First-principles data

Al4CoLa (space group Pmma) | r2SCAN meta-GGA | thermal pressure slope ∂P_th/∂T along a at 300 K 2.7 MPa/K | temperature derivative of thermal pressure in the b direction at 300 K 3.2 MPa/K | thermal pressure coefficient along the c axis at 300 K 2.5 MPa/K
BaRh2P2 (space group I4/mmm) | r2SCAN meta-GGA | thermal pressure slope ∂P_th/∂T along a at 300 K 4.5 MPa/K | temperature derivative of thermal pressure in the b direction at 300 K 4.5 MPa/K | thermal pressure coefficient along the c axis at 300 K 2.3 MPa/K
Ga2GeSe (space group I-42d) | r2SCAN meta-GGA | thermal pressure slope ∂P_th/∂T along a at 300 K 1.6 MPa/K | temperature derivative of thermal pressure in the b direction at 300 K 1.6 MPa/K | thermal pressure coefficient along the c axis at 300 K 1.6 MPa/K
Zr5Ir3 (space group P63/mcm) | r2SCAN meta-GGA | thermal pressure slope ∂P_th/∂T along a at 300 K 4.9 MPa/K | temperature derivative of thermal pressure in the b direction at 300 K 4.9 MPa/K | thermal pressure coefficient along the c axis at 300 K 5.6 MPa/K
Cu2La (space group P6/mmm) | r2SCAN meta-GGA | thermal pressure slope ∂P_th/∂T along a at 300 K 3.1 MPa/K | temperature derivative of thermal pressure in the b direction at 300 K 3.1 MPa/K | thermal pressure coefficient along the c axis at 300 K 2.1 MPa/K
defect chalcopyrite Al2Se4Zn | r2SCAN meta-GGA | thermal pressure slope ∂P_th/∂T along a at 300 K 1.1 MPa/K | temperature derivative of thermal pressure in the b direction at 300 K 1.1 MPa/K | thermal pressure coefficient along the c axis at 300 K 1.1 MPa/K
Sc2Se3 (space group Fddd) | r2SCAN meta-GGA | thermal pressure slope ∂P_th/∂T along a at 300 K 1.7 MPa/K | temperature derivative of thermal pressure in the b direction at 300 K 1.9 MPa/K | thermal pressure coefficient along the c axis at 300 K 1.9 MPa/K
F6NiSn (space group R-3) | r2SCAN+U | thermal pressure slope ∂P_th/∂T along a at 300 K 1.6 MPa/K | temperature derivative of thermal pressure in the b direction at 300 K 1.6 MPa/K | thermal pressure coefficient along the c axis at 300 K 1.9 MPa/K
B4V3 (space group Immm) | r2SCAN meta-GGA | thermal pressure slope ∂P_th/∂T along a at 300 K 4.1 MPa/K | temperature derivative of thermal pressure in the b direction at 300 K 5.0 MPa/K | thermal pressure coefficient along the c axis at 300 K 4.4 MPa/K
ordered Ge0.5Si0.5O2 (space group P3121) | r2SCAN meta-GGA | thermal pressure slope ∂P_th/∂T along a at 300 K 1.0 MPa/K | temperature derivative of thermal pressure in the b direction at 300 K 1.0 MPa/K | thermal pressure coefficient along the c axis at 300 K 0.75 MPa/K
CNTi2 (space group P4/mmm) | r2SCAN meta-GGA | thermal pressure slope ∂P_th/∂T along a at 300 K 5.7 MPa/K | temperature derivative of thermal pressure in the b direction at 300 K 5.7 MPa/K | thermal pressure coefficient along the c axis at 300 K 5.5 MPa/K
1T-ZrS2 (space group P-3m1) | r2SCAN+rVV10 | thermal pressure slope ∂P_th/∂T along a at 300 K 1.8 MPa/K | temperature derivative of thermal pressure in the b direction at 300 K 1.8 MPa/K | thermal pressure coefficient along the c axis at 300 K 0.87 MPa/K
WMoSe4 (space group P-6m2) | r2SCAN+rVV10 | thermal pressure slope ∂P_th/∂T along a at 300 K 1.7 MPa/K | temperature derivative of thermal pressure in the b direction at 300 K 1.7 MPa/K | thermal pressure coefficient along the c axis at 300 K 0.58 MPa/K
Sc5Ti3N8 (space group R-3m) | r2SCAN meta-GGA | thermal pressure slope ∂P_th/∂T along a at 300 K 5.4 MPa/K | temperature derivative of thermal pressure in the b direction at 300 K 5.4 MPa/K | thermal pressure coefficient along the c axis at 300 K 5.3 MPa/K
Ge6HfMn6 (space group P6/mmm) | r2SCAN meta-GGA | thermal pressure slope ∂P_th/∂T along a at 300 K 5.3 MPa/K | temperature derivative of thermal pressure in the b direction at 300 K 5.3 MPa/K | thermal pressure coefficient along the c axis at 300 K 4.6 MPa/K
S2Sn (space group R-3m) | r2SCAN+rVV10 | thermal pressure slope ∂P_th/∂T along a at 300 K 1.6 MPa/K | temperature derivative of thermal pressure in the b direction at 300 K 1.6 MPa/K | thermal pressure coefficient along the c axis at 300 K 0.64 MPa/K
RhIn3 (space group P42/mnm) | r2SCAN meta-GGA | thermal pressure slope ∂P_th/∂T along a at 300 K 2.8 MPa/K | temperature derivative of thermal pressure in the b direction at 300 K 2.8 MPa/K | thermal pressure coefficient along the c axis at 300 K 2.1 MPa/K
ordered Sc1.5In0.5N (space group P63/mmc) | r2SCAN meta-GGA | thermal pressure slope ∂P_th/∂T along a at 300 K 3.4 MPa/K | temperature derivative of thermal pressure in the b direction at 300 K 3.4 MPa/K | thermal pressure coefficient along the c axis at 300 K 2.8 MPa/K
RhSmSn (space group P-62m) | r2SCAN meta-GGA | thermal pressure slope ∂P_th/∂T along a at 300 K 4.0 MPa/K | temperature derivative of thermal pressure in the b direction at 300 K 4.0 MPa/K | thermal pressure coefficient along the c axis at 300 K 3.3 MPa/K
Zr2Al4C5 (space group R-3m) | r2SCAN meta-GGA | thermal pressure slope ∂P_th/∂T along a at 300 K 3.1 MPa/K | temperature derivative of thermal pressure in the b direction at 300 K 3.1 MPa/K | thermal pressure coefficient along the c axis at 300 K 4.0 MPa/K
AlNOZn (space group Pmc21) | r2SCAN meta-GGA | thermal pressure slope ∂P_th/∂T along a at 300 K 2.2 MPa/K | temperature derivative of thermal pressure in the b direction at 300 K 2.9 MPa/K | thermal pressure coefficient along the c axis at 300 K 2.4 MPa/K
wurtzite-derived GeMgN2 | r2SCAN meta-GGA | thermal pressure slope ∂P_th/∂T along a at 300 K 2.1 MPa/K | temperature derivative of thermal pressure in the b direction at 300 K 2.5 MPa/K | thermal pressure coefficient along the c axis at 300 K 1.8 MPa/K
AsO5P (space group P212121) | r2SCAN meta-GGA | thermal pressure slope ∂P_th/∂T along a at 300 K 1.9 MPa/K | temperature derivative of thermal pressure in the b direction at 300 K 1.9 MPa/K | thermal pressure coefficient along the c axis at 300 K 1.4 MPa/K
BCLi (space group P63/mmc) | r2SCAN meta-GGA | thermal pressure slope ∂P_th/∂T along a at 300 K 1.7 MPa/K | temperature derivative of thermal pressure in the b direction at 300 K 1.7 MPa/K | thermal pressure coefficient along the c axis at 300 K 4.4 MPa/K